Computed values

[WO2(C2HO4)(C2H2O4)(OH)(H2O)] in water, distorted octahedral, singlet, ligand bound by 2 carboxyl O, protonated at carboxyl O ×3; ligand, in any protonation state: oxalate by ωB97M-V/SMD//B3LYP-D4 with no outer waters → minimum Wiberg bond order between W and a carboxyl O of the ligand 0.18, greatest Wiberg BO of any W–O(carboxy) bond 0.48, minimum Wiberg index of the W=O bonds 1.54, highest WBI among the W–oxo bonds 1.77, WBI of the W–O(hydroxide) bond 0.88, W–O(H2O) WBI 0.29